r2SCAN on PBEsol geometries run on Al₃Sc (scandium trialuminide) [Pm3̄m], random distribution of scandium vacancies, 5.8 per 100 lattice sites, or 23% of the Sc sites finished: density of states at the Fermi level = 0.30 states/(eV atom)
r2SCAN on PBEsol geometries run on amorphous RhSi, melt-quenched (remark: not fully relaxed; a learned potential made the glass) finished: density of states at the Fermi level = 0.30 states/(eV atom), energy above the Pnma crystal = 0.231 eV/atom
LDA on PBEsol geometries run on RuSi (ruthenium monosilicide) [Pm3̄m], anti-site disordering, long-range order parameter 0.51, where 1 is ordered and 0 random (remark: the lattice partly rebuilt itself on relaxing; a cell changed shape, which a film might not allow) finished: density of states at the Fermi level = 0.45 states/(eV atom), ΔE per atom with respect to the ideal crystal = 0.327 eV per atom
PBEsol run on TaSi2 [P6222], randomly placed Si atoms on Ta sites, 5.8 per 100 lattice sites, or 17% of the Ta sites (remark: many defects may have changed form on relaxing) finished: density of states at the Fermi level = 0.31 states/(eV atom)
PBEsol run on NbSi₂ (niobium disilicide) [P6₂22], random distribution of silicon vacancies, 12.2 per 100 lattice sites, or 18% of the Si sites (remark: many defects may have changed form on relaxing; not fully relaxed) finished: density of states at the Fermi level = 0.48 states/(eV atom)
PBEsol + non-self-consistent spin-orbit coupling on rescaled r2SCAN geometries run on WSi2 [I4/mmm], free-standing 0.95 nm diameter [110] nanowire, 24 atoms per repeat, as W8Si16 (remark: partly reconstructed from the ideal cut) finished: density of states at the Fermi level = 0.365 states/(eV atom)
r2SCAN on PBEsol geometries run on Al2Ti [Cmmm], randomly placed Ti vacancies, 6.2 per 100 lattice sites, or 19% of the Ti sites finished: density of states at the Fermi level = 0.46 states/(eV atom)
LDA on PBEsol geometries run on TiSi₂ (titanium disilicide) [Cmcm], anti-site disordering, long-range order parameter 0.50, where 1 is ordered and 0 random (remark: the lattice partly rebuilt itself on relaxing; a cell changed shape, which a film might not allow) finished: density of states at the Fermi level = 0.51 states/(eV atom), ΔE per atom with respect to the ideal crystal = 0.310 eV per atom
r2SCAN run on CuAl2 [I4/mcm], free-standing 1 nm diameter [100] nanowire, 33 atoms per repeat, as Al22Cu11 (remark: partly reconstructed from the ideal cut) finished: density of states at the Fermi level = 0.275 states/(eV atom)
LDA on PBEsol geometries run on Ni₂Si (dinickel silicide) [Pnma], oxygen atoms inserted at random interstitial positions, 12.0 per 100 lattice sites (remark: a cell changed shape, which a film might not allow; not fully relaxed) finished: density of states at the Fermi level = 0.39 states/(eV atom)
r2SCAN run on Mo (molybdenum) [Im3̄m], free-standing [110] NW (diameter 1.27 nm), 36 atoms per repeat finished: density of states at the Fermi level = 0.936 states/(eV atom)
PBEsol run on MoSi2 [I4/mmm], randomly placed Mo atoms on Si sites, 5.8 per 100 lattice sites, or 9% of the Si sites (remark: run without spin, though such a defect may be magnetic) finished: density of states at the Fermi level = 0.26 states/(eV atom)
RPBE on rescaled r2SCAN geometries run on IrAl [Pm3̄m], self-supporting film (orientation (110), thickness 0.64 nm), 3 atomic layers, with 7.9 Cl atoms/nm² adsorbed in an ordered layer on the top face finished: electronic density of states D(E_F) per atom of the conducting material = 0.506 states/(eV atom)
r2SCAN on PBEsol geometries run on Ru₂Si [Pnma], random distribution of silicon vacancies, 6.2 per 100 lattice sites, or 19% of the Si sites (remark: many defects may have changed form on relaxing; a cell changed shape, which a film might not allow; not fully relaxed) finished: density of states at the Fermi level = 0.83 states/(eV atom)
RPBE on rescaled r2SCAN geometries run on Os [P63/mmc], free-standing 1.78 nm thick (11-20) film, 13 atomic layers (remark: the relaxation wasn't fully converged; functionals differ widely on its moments) finished: density of states at the Fermi level = 1.00 states/(eV atom)
PBEsol + non-self-consistent spin-orbit coupling on rescaled r2SCAN geometries run on Ir (iridium) [Fm3̄m], free-standing [110] NW (diameter 0.82 nm), 10 atoms per repeat (remark: functionals differ widely on its moments) finished: density of states at the Fermi level = 1.75 states/(eV atom)